{"compound": "amorphous InGaZnO_x (In/Ga/Zn molar ratio 4/1/1)", "system": "Zn atom (bonded to 4 O; 3.94 Å from the defect) at an O vacancy (charge 0; the missing O was bonded to 2 In and 1 Ga; nearest metals Ga at 1.6 Å, In at 1.8 Å, In at 2.5 Å, In at 3.3 Å and In at 3.5 Å)", "method": "r2SCAN", "remark": "such values missed their lab check; a learned potential made the glass", "quadrupole coupling C_Q of ⁶⁷Zn [MHz]": 8.6, "field-gradient asymmetry η": 0.83}
{"compound": "amorphous In-Zn oxide (In:Zn = 1:2)", "system": "Zn atom (bonded to 4 O at 1.95 to 2.03 Å) (the lower in coupling of 2 such), defect-free, quenched sample 6", "method": "HSE06 on r2SCAN geometries", "remark": "such values missed their lab check; a learned potential made the glass; the sign means little, as η is near 1", "quadrupole coupling C_Q of ⁶⁷Zn [MHz]": -15.4}
{"compound": "a-Ga-Zn-O (cation ratio Ga:Zn = 1:5)", "system": "Zn atom (bonded to 4 O at 1.92 to 2.08 Å) (the higher in coupling of 2 such), defect-free, melt-quenched sample 6", "method": "r2SCAN", "remark": "such values missed their lab check; a learned potential made the glass", "quadrupole coupling C_Q of ⁶⁷Zn [MHz]": 22.8, "field-gradient asymmetry η": 0.42}
{"compound": "amorphous InGaZnO4 (cooled at 3 K/ps)", "system": "Zn atom (bonded to 5 O; 3.85 Å from the defect) at an O vacancy (charge +2; the missing O was bonded to 1 Ga and 2 Zn; nearest metals Zn at 2.1 Å, Ga at 2.1 Å, Zn at 2.9 Å, In at 2.9 Å and Ga at 3.1 Å)", "method": "LAK on r2SCAN geometries", "remark": "such values missed their lab check; a learned potential made the glass; includes a lasting rearrangement of the glass", "quadrupole coupling C_Q of ⁶⁷Zn [MHz]": 16.4}
{"compound": "amorphous In-Ga-Zn oxide (In:Ga:Zn = 1:2:1)", "system": "Zn atom (bonded to 4 O; 2.53 Å from the defect) at interstitial H (charge -1; as a hydroxyl; nearest metals Zn at 2.5 Å, Zn at 2.5 Å, Ga at 2.6 Å, Ga at 2.6 Å and Ga at 2.9 Å)", "method": "LAK on r2SCAN geometries", "remark": "such values missed their lab check; a learned potential made the glass; metals trap two of the electrons, and in HSE06 such forms are almost never as stable as charge +1; includes a lasting rearrangement of the glass; the sign means little, as η is near 1", "quadrupole coupling C_Q of ⁶⁷Zn [MHz]": 20.2}
{"compound": "amorphous InGaZnO_x (In/Ga/Zn molar ratio 2/1/3)", "system": "Zn atom (neighbours O at 1.99, 2.02 and 2.06 Å; H at 1.61 Å; nearest metal Zn at 2.69 Å; 1.61 Å from the defect) at an O vacancy holding one H (charge -1; as H on metal; the missing O was bonded to 2 In and 2 Zn; nearest metals In at 1.4 Å, In at 2.3 Å, Zn at 2.4 Å, Zn at 3.1 Å and Zn at 3.1 Å)", "method": "HSE06 on r2SCAN geometries", "remark": "such values missed their lab check; a learned potential made the glass; it may ionize in a larger cell; metals trap two of the electrons, and in HSE06 such forms are almost never as stable as charge +1", "quadrupole coupling C_Q of ⁶⁷Zn [MHz]": -21.0, "field-gradient asymmetry η": 0.72}
{"compound": "amorphous In-Zn oxide (In:Zn = 1:5)", "system": "Zn atom (bonded to 4 O at 1.99 to 2.09 Å) (the higher in coupling of 2 such), defect-free, quenched sample 6", "method": "HSE06 on r2SCAN geometries", "remark": "such values missed their lab check; a learned potential made the glass; the sign means little, as η is near 1", "quadrupole coupling C_Q of ⁶⁷Zn [MHz]": -16.4}
{"compound": "amorphous Ga-Zn oxide (Ga:Zn = 2:1)", "system": "Zn atom (bonded to 4 O at 1.91 to 2.05 Å), defect-free, quenched sample 8", "method": "HSE06 on r2SCAN geometries", "remark": "such values missed their lab check; a learned potential made the glass; the sign means little, as η is near 1", "quadrupole coupling C_Q of ⁶⁷Zn [MHz]": -20.7}
{"compound": "a-In-Zn-O (cation ratio In:Zn = 2:1)", "system": "Zn atom (bonded to 4 O at 1.94 to 2.03 Å), defect-free, melt-quenched sample 4", "method": "r2SCAN", "remark": "such values missed their lab check; a learned potential made the glass", "quadrupole coupling C_Q of ⁶⁷Zn [MHz]": 11.0, "field-gradient asymmetry η": 0.77}
{"compound": "amorphous InGaZnO_x (In/Ga/Zn molar ratio 2/1/2)", "system": "Zn atom (bonded to 5 O; 3.73 Å from the defect) at an O vacancy holding one H (charge +1; as H on metal; the missing O was bonded to 1 Ga and 3 Zn; nearest metals Zn at 2.0 Å, Zn at 2.2 Å, Ga at 2.3 Å, Zn at 2.7 Å and Zn at 3.3 Å)", "method": "r2SCAN", "remark": "such values missed their lab check; a learned potential made the glass", "quadrupole coupling C_Q of ⁶⁷Zn [MHz]": 7.1, "field-gradient asymmetry η": 0.54}
{"compound": "amorphous Ga-Zn oxide (Ga:Zn = 1:1)", "system": "Zn atom (bonded to 4 O; 2.22 Å from the defect) at interstitial H (charge +1; as a hydroxyl; nearest metals Zn at 2.2 Å, Ga at 2.3 Å, Zn at 2.4 Å, Zn at 2.6 Å and Ga at 2.6 Å)", "method": "r2SCAN", "remark": "such values missed their lab check; a learned potential made the glass; the sign means little, as η is near 1", "quadrupole coupling C_Q of ⁶⁷Zn [MHz]": 17.7, "field-gradient asymmetry η": 0.94}
{"compound": "a-In-Zn-O (cation ratio In:Zn = 1:3)", "system": "Zn atom (bonded to 4 O and 1 H; to 4 O without the defect; 1.74 Å from the defect) at an O vacancy with one H 2.2 Å away (charge -1; as H on metal; the missing O was bonded to 1 In and 3 Zn; the metals nearest to the vacant site are Zn at 1.6 Å, In at 1.9 Å, Zn at 2.1 Å, Zn at 2.2 Å and Zn at 3.2 Å)", "method": "LAK on r2SCAN geometries", "remark": "such values missed their lab check; a learned potential made the glass; the structure isn't a minimum in HSE06; it may ionize in a larger cell; metals trap two of the electrons, and in HSE06 such forms are almost never as stable as charge +1", "quadrupole coupling C_Q of ⁶⁷Zn [MHz]": 16.4}
{"compound": "amorphous InGaZnO_x (In/Ga/Zn molar ratio 1/3/6)", "system": "Zn atom (bonded to 4 O at 1.90 to 2.13 Å), defect-free, melt-quenched sample 6", "method": "HSE06 on r2SCAN geometries", "remark": "such values missed their lab check; a learned potential made the glass", "quadrupole coupling C_Q of ⁶⁷Zn [MHz]": -25.9}
{"compound": "amorphous InGaZnO_x (In/Ga/Zn molar ratio 5/1/6)", "system": "Zn atom (bonded to 4 O; 3.05 Å from the defect) at an O vacancy (charge 0; the missing O was bonded to 2 In and 2 Zn; nearest metals In at 1.7 Å, Zn at 1.7 Å, In at 2.4 Å, Zn at 2.7 Å and Zn at 3.1 Å)", "method": "HSE06 on r2SCAN geometries", "remark": "such values missed their lab check; a learned potential made the glass", "quadrupole coupling C_Q of ⁶⁷Zn [MHz]": 12.6}
{"compound": "amorphous InGaZnO_x (In/Ga/Zn molar ratio 1/4/1)", "system": "Zn atom (bonded to 4 O; 2.55 Å from the defect) at interstitial H (charge -1; as a hydroxyl; nearest metals Zn at 2.4 Å, Ga at 2.5 Å, Zn at 2.6 Å, Ga at 2.6 Å and In at 3.1 Å)", "method": "LAK on r2SCAN geometries", "remark": "such values missed their lab check; a learned potential made the glass; metals trap two of the electrons, and in HSE06 such forms are almost never as stable as charge +1; includes a lasting rearrangement of the glass", "quadrupole coupling C_Q of ⁶⁷Zn [MHz]": -25.5}
{"compound": "amorphous Ga-Zn oxide (Ga:Zn = 1:2)", "system": "Zn atom (bonded to 3 O; 3.89 Å from the defect) at interstitial H (charge +1; as a hydroxyl; nearest metals Zn at 2.3 Å, Zn at 2.4 Å, Ga at 2.6 Å, Zn at 2.7 Å and Zn at 3.1 Å)", "method": "LAK on r2SCAN geometries", "remark": "such values missed their lab check; a learned potential made the glass; includes a lasting rearrangement of the glass", "quadrupole coupling C_Q of ⁶⁷Zn [MHz]": 53.5}